Formula, Symmetry, System, experimental value, Method, Remark, Result
rhombohedral LaH2I, R-3m, "sheet, 1-layer-thick film", -, optB88-vdW, -, ionisation energy 5.91 eV
monoclinic SnTl2F2Br3Cl, Cm, -, -, HSE06, -, computed band gap Eg 3.29 eV
orthorhombic Ga2NiBa, Cmcm, "(001)-oriented surface, film thickness 14.1 Å", -, PBEsol, -, WF 3.49 eV
triclinic In2CdSeTe3, P1, "Al incorporated on the In sublattice (Al_{In}) (site 1 of 2), substitution level 1/10", -, B1WC, -, computed largest energy gap near the Fermi level 1.777 eV; computed E_gap (HOMO-LUMO) 1.777 eV
triclinic BeMgGe2P3Sb, P1, -, -, r2SCAN-L, -, formation energy per atom -0.21 eV/atom
orthorhombic ZrCa2O4, Pbam, "(100)-oriented surface, film thickness 14.2 Å", -, HSE06, -, electron affinity (EA) 2.90 eV
triclinic Sn3Ge3Si8, P1, "neutral Sn self-interstitial (Sn_{i}), vs. pure elements, 42 atoms/cell", -, vdW-DF-cx, doubtful: it includes the strain energy of another functional's geometry, energy of formation 2.68 eV
hexagonal NiCo6Ir, P-6m2, "neutral H at an interstitial site (H_{i}), 24-atom host supercell", -, HSE06, "doubtful: the run may have ended in a false, metastable or unconverged electronic or spin state", density of states N(E) averaged over approximately EF ± 0.4 eV 0.231 states/eV per atom; spin polarization ratio near the Fermi energy -12.78 %; net spin magnetic moment per cell 40.09 μB; maximum local spin moment 2.135 μB
BaZn2InSn, P4/nmm, "(100) surface, 4.6 Å film", -, HISS, -, density of states N(E) averaged over approximately EF ± 0.2 eV 0.487 states/eV per atom
AlY3Se2, -, "(001) film, approximately 13 Å thick, indexed in the unit cell of the ordered structure", -, LDA, -, density of states N(E) averaged over approximately EF ± 0.2 eV 0.255 states/eV per atom
LuPb2SbO6, C2/m, "neutral H interstitial, 30-atom cell", -, r²SCAN, doubtful: the cell's symmetry or starting geometry may have kept it from a lower structure, largest host-atom relaxation distance 0.112 Å
beta-cristobalite SiO2, I-42d, -, "a = 5.07, c = 7.17 Å (β-cristobalite); SiO2 (amorphous): density = 2.27 g/cm³ (300 K)", HSE06, -, unit cell dimension c 7.334 Å; density 2.147 g/cc; average nearest-neighbor distance 1.609 Å; average distance from Si to its 4 nearest neighbors 1.609 Å